melt-quenched amorphous Al42.86O42.86N14.29, interstitial N (N(i)), site-averaged by HSE06 hybrid DFT (remark: this method failed its lab check in oxides; a learned potential made the glass) -> transition level above valence band (+1/0) 1.68 eV, transition level below conduction band (+1/0) 2.89 eV, transition level above valence band (0/-1) 2.31 eV, transition level below conduction band (0/-1) 2.26 eV, transition level above valence band (-1/-2) 3.33 eV, transition level below conduction band (-1/-2) 1.24 eV
amorphous WO3, electrons trapped by the film itself, mean over sites by HSE06 hybrid DFT (remark: this method failed its lab check; a learned potential made the glass; often metastable) -> transition level above valence band (-1/-2) 3.82 eV, transition level below conduction band (-1/-2) -0.05 eV
melt-quenched amorphous N57.14Si42.86, Fe interstitial (Fe(i)), site-averaged by r2SCAN meta-GGA (remark: the same calculation in HSE06 failed its lab check in oxides; a learned potential made the glass) -> transition level above valence band (+3/+2) -0.86 eV, transition level above valence band (+2/+1) 0.94 eV, transition level above valence band (+1/0) 1.90 eV
melt-quenched amorphous O63.64La18.18Hf18.18, substitutional Si impurity at the Hf site (Si(Hf)), site-averaged by HSE06 hybrid DFT (remark: this method failed its lab check; a learned potential made the glass) -> transition level above valence band (0/-2) 4.50 eV, transition level below conduction band (0/-2) 0.83 eV
amorphous TiO2, C on O's site, mean over sites by r2SCAN meta-GGA (remark: the same calculation in HSE06 failed its lab check; a learned potential made the glass) -> transition level above valence band (+2/-2) 2.58 eV
melt-quenched amorphous O71.43Ta28.57, substitutional Cd impurity at the Ta site (Cd(Ta)), site-averaged by r2SCAN meta-GGA (remark: the same calculation in HSE06 failed its lab check; a learned potential made the glass) -> transition level above valence band (-1/-2) 1.60 eV, transition level above valence band (-2/-3) 0.86 eV, transition level above valence band (-1/-3) 1.23 eV
amorphous SiO2, interstitial Ti, mean over sites by r2SCAN meta-GGA (remark: the same calculation in HSE06 failed its lab check; a learned potential made the glass) -> transition level above valence band (+2/+1) 3.13 eV, transition level above valence band (+1/0) 4.05 eV, transition level above valence band (+2/0) 3.59 eV
melt-quenched amorphous Al50N50, substitutional Y impurity at the Al site (Y(Al)), site-averaged by r2SCAN meta-GGA (remark: the same calculation in HSE06 failed its lab check in oxides; a learned potential made the glass) -> transition level above valence band (+1/0) 0.11 eV, transition level above valence band (0/-1) 2.67 eV
amorphous Al2O3, interstitial Au, mean over sites by HSE06 hybrid DFT (remark: this method failed its lab check; a learned potential made the glass) -> transition level above valence band (0/-1) 3.12 eV, transition level below conduction band (0/-1) 2.34 eV, transition level above valence band (+3/+1) 0.89 eV, transition level below conduction band (+3/+1) 4.58 eV, transition level above valence band (+1/-1) 3.36 eV, transition level below conduction band (+1/-1) 2.11 eV
melt-quenched amorphous O66.67Ge33.33, substitutional Bi impurity at the Ge site (Bi(Ge)), site-averaged by HSE06 hybrid DFT (remark: this method failed its lab check; a learned potential made the glass) -> transition level above valence band (+1/0) 2.11 eV, transition level below conduction band (+1/0) 3.12 eV, transition level above valence band (0/-1) 2.53 eV, transition level below conduction band (0/-1) 2.70 eV, transition level above valence band (+1/-1) 2.32 eV, transition level below conduction band (+1/-1) 2.91 eV
melt-quenched amorphous O66.67Hf16.67Si16.67, substitutional Zr impurity at the Hf site (Zr(Hf)), site-averaged by r2SCAN meta-GGA (remark: the same calculation in HSE06 failed its lab check; a learned potential made the glass) -> transition level above valence band (+1/0) 0.00 eV, transition level above valence band (0/-1) 4.53 eV
amorphous ZrO2, Bi on Zr's site, mean over sites by r2SCAN meta-GGA (remark: the same calculation in HSE06 failed its lab check; a learned potential made the glass) -> transition level above valence band (+1/0) 1.12 eV, transition level above valence band (0/-1) 0.89 eV, transition level above valence band (-1/-2) 3.88 eV, transition level above valence band (+1/-1) 1.01 eV